DFT results

formula  space group  system  functional  remark  result
Ta3TiCu6Ga2  Cm, monoclinic  -  DFT (r2SCAN)  -  average distance from Ti to its 12 nearest neighbors 2.716 Å; average distance from Ta to its 12 nearest neighbors 2.724 Å
NbMoS2Se2  Pm, monoclinic  P at the Se position (P_Se) (site 4 of 4), 1/8 substitution  MACE-MPA-0 (machine-learned potential)  doubtful: it includes the strain energy of another functional's geometry  substitution energy E_sub 1.46 eV
Sr6Hg4Sn3Ge  C2, monoclinic  -  DFT (PBEsol)  -  average distance from Sn to its 2 nearest neighbors 2.878 Å; average distance from Ge to its 2 nearest neighbors 2.753 Å
Ta3WSe8  Cm, monoclinic  neutral Se-site vacancy (V_Se) (site 8 of 8), cell size N_atoms = 36  r2SCAN+D3(BJ)  -  density of states within about 0.4 eV of the Fermi energy 0.318 states/eV per atom
Ir  I4/mmm, tetragonal  As substitutional (As_Ir), 1/36 substitution  DFT (PBEsol)  -  density of states within about 0.4 eV of the Fermi energy 0.947 states/eV per atom
Ru2PtGa3  P4/mmm, tetragonal  Mn at the Ru position (Mn_Ru), 1/8 substitution  DFT (PBEsol)  -  density of states within about 0.4 eV of the Fermi energy 0.415 states/eV per atom; spin polarisation in the vicinity of the Fermi level -15.88 %; total spin moment m_s of the cell 3.158 Bohr magnetons; largest local magnetic moment (spin contribution) 2.874 Bohr magnetons
LuCuAs2  P4/nmm, tetragonal  -  hybrid DFT (HSE06)  doubtful: it includes the strain energy of another functional's geometry  formation energy -0.89 eV atom⁻¹
NbFeIrAl  F-43m  (110) surface, 4.3 Å film  DFT (PBEsol)  -  density of states within about 0.2 eV of the Fermi energy 0.683 states/eV per atom; largest local magnetic moment (spin contribution) 0.000 Bohr magnetons
CaPd2Sn  P63/mmc, hexagonal  neutral Ca-site vacancy (V_Ca), cell size N_atoms = 32  DFT (r2SCAN)  -  density of states within about 0.4 eV of the Fermi energy 0.472 states/eV per atom
CoNi3Cu2(100) surface  Pmn21, orthorhombic  4.9 Å thick layer  HSE03  -  density of states within about 0.2 eV of the Fermi energy 0.301 states/eV per atom; spin polarisation in the vicinity of the Fermi level 3.16 %; largest local magnetic moment (spin contribution) 2.179 Bohr magnetons
LiIrPb2O6  R3, rhombohedral  Pt at the Li position (Pt_Li), 1/4 substitution  DFT (r2SCAN)  -  density of states within about 0.4 eV of the Fermi energy 0.402 states/eV per atom
AlB2P2As  -  (100) film, about 9 Å thick (on the ordered crystal's own axes), with N for the outermost As  mTASK  -  density of states within about 0.2 eV of the Fermi energy 0.080 states/eV per atom